Calculated properties

Crystal	Space group	Functional	Result
α-Zr5Si4	-	r2SCAN	clean-limit coherence length (r2SCAN) 1436 nm; defect-free London length λ_L 102 nm; electron–phonon coupling constant times mean square phonon energy in r2SCAN 244 meV²; logarithmic average phonon frequency ω_log in r2SCAN 21.7 meV
Er2Au2Sn	P42/mnm	r2SCAN	clean-limit coherence length (r2SCAN) 5152 nm; intrinsic London penetration depth calculated with r²SCAN 70 nm; electron–phonon coupling constant times mean square phonon energy in r2SCAN 31 meV²; logarithmic average phonon frequency ω_log in r2SCAN 7.4 meV; superconducting thermodynamic critical field B_c at T = 0 K 1 mT